DFT results

r²SCAN ΔSCF on r²SCAN+rVV10 geometries gives a surface Pd atom (bonded to 9 Pd, and to Mg of the adsorbate; level with the adsorbate-free surface's top heavy atom; one of 3 alike) beside reacted MgCp2 (split into C5H5Mg (on Pd) and C5H5 (on Pd)) on adsorbate-free Pd (111) facet (θ = 0.95 nm⁻²) (remark: its lab check passed, but had no case like this; other products may be lower) a Pd 3d5/2 BE (vs. E$_{F}$, one-point calibration to experiment) of 335.14 eV, a XPS chemical shift of Pd 3d5/2 from the substrate component of 0.06 eV, a Pd 3d5/2 BE shift from the substrate line (initial-state part only) of -0.27 eV and a relaxation contribution to the Pd 3d5/2 chemical shift with respect to the substrate peak of 0.33 eV.